bare Mo(110), band of the antisymmetric Mo-B stretch of B bonded to four Mo (mixed with the antisymmetric stretch of H bonded to B and Mo; one mode per cell) at the reacting site after the step BH3 → BH2* + H*, 1.1 nm² cell | DFT-PBEsol (remark: the product may have lower forms) | average length of the stretching bonds 2.137 Å
amorphous SiO<sub>2</sub> surface with 4.1 OH groups per nm², band of the Si-O stretch of O bonded to Hf and Si (mixed with the bend of OH bonded to Hf and Si; Si-O stretch of OH bonded to Si; the lower in wavenumber of 2 such; one mode per cell) at the reacting site before the step O-H* + (O)2HfCl2* → (O)3HfCl* + HCl (earlier: HfCl4 binds at O-H and loses Cl as HCl, then the grafted group loses Cl as HCl to another O-H), 1.5 nm² cell | rev-vdW-DF2 (remark: one small patch, and a learned potential made the glass) | average length of the stretching bonds 1.616 Å
clean (-111) surface of HfO<sub>2</sub> in the monoclinic phase, band of the symmetric Hf-F stretch of F bonded to two Hf (mixed with the Hf-F stretch of F bonded to Hf and Mo; one mode per cell) at the reacting site after the step MoF6 → MoF5* + F*, 1.3 nm² cell | rev-vdW-DF2 (remark: other bonds also changed, which the equation doesn't show; the product may have lower forms) | average length of the stretching bonds 2.132 Å
otherwise hydrogen-terminated Ge(110) surface, band of the Ge-H stretch of GeH bonded to three Ge (2 modes per cell) beside the reacting site before the step Si2H6(g) → Si2H5* + H* (at two bonded surface atoms (bare Ge and bare Ge)), 1.4 nm² cell | DFT-PBEsol | average length of the stretching bonds 1.555 Å